DFT results

Task: estimate the a mean-field microkinetic model on RPBE//rev-vdW-DF2 (worse than guessing on published processes) result for thermal ALD of Rh on Rh(211) from Rh(C2H4)2(acac), then NH3 (doses: 10 Pa for 2 s then 100 Pa for 10 s, with 5 s purges, acac: acetylacetonate) (remark: this model missed its lab check; every site acts as a step edge in the model; the model has no sink for the precursor's carbon, so any that stays limits growth; saturation is unsure, as dense layers rebuild the surface; no growth of Rh, with solid C favoured; that may be false, as this functional puts deposition too far uphill).
Answer: net Rh growth per cycle (200 °C) 0.013 atoms/nm²